DFT results

amorphous In-Ga-O with In:Ga = 1:2, O atom (bonded to 2 In and 1 Ga at 1.82 to 2.24 Å), melt-quench model no. 3, without defects
functional: LAK on r2SCAN geometries
remark: such values missed their lab check; a learned potential made the glass
quadrupole coupling C_Q of ¹⁷O: 5.09 MHz

splitting of Ir(CH2CHCH2)(CO)3* into Ir(CO)3* and CH2CHCH2* on the (211) face of iridium with preadsorbed oxygen at 7.7 × 10¹⁴ cm⁻², in-plane cell area 1.82 nm²
functional: harmonic transition-state theory on rev-vdW-DF2
remark: this method missed its lab check on clean surfaces' barriers; the barrier may be too high, as the path starts above the reactants' lowest state; a lower path may have been missed; may be too fast, as any rise to the separated fragments isn't counted
log10 of the reaction probability per collision from the gas (300 °C, if the layer doesn't block it): 0.0

amorphous In-Ga-Zn oxide (In:Ga:Zn = 5:1:6), O atom (bonded to 2 In and 2 Zn; 2.85 Å from the defect) at interstitial H (charge +1; as a hydroxyl; nearest metals Zn at 2.4 Å, Zn at 2.4 Å, In at 2.6 Å, Ga at 2.7 Å and In at 2.9 Å)
functional: LAK on r2SCAN geometries
remark: such values missed their lab check; a learned potential made the glass
quadrupole coupling C_Q of ¹⁷O: 2.11 MHz

reaction of HF with Si(OH)3–OSi(OH)3 (model compound for SiO2) that cleaves the Si–O linkage in aqueous solution, 2 additional explicit water molecules, 1 M etchant, associative mechanism
functional: LC-ωPBE-D3(BJ)/SMD//B3LYP-D4
remark: this method missed its lab check
Gibbs energy of the reactant complex relative to the separated reactants (25 °C): 14.3 kJ/mol
Gibbs energy of the first transition state relative to the separated reactants (Si-F forms and H transfer, 25 °C): 60.8 kJ/mol
Gibbs energy of the first intermediate relative to the separated reactants (adduct, 25 °C): 43.8 kJ/mol
Gibbs energy of the second intermediate relative to the separated reactants (adduct, 25 °C): 40.8 kJ/mol
Gibbs energy of the third transition state relative to the separated reactants (Si-O breaks, 25 °C): 44.2 kJ/mol
Gibbs energy of the product complex relative to the separated reactants (25 °C): 16.3 kJ/mol